DFT results

cristobalite-like GeSe2 in #122, Bi-on-Se substitution | DFT-HSE06 | nearest-neighbor Bi-Ge distance (charge state -1): 2.65 Å | Bi off-site displacement, q = -1: 0.49 Å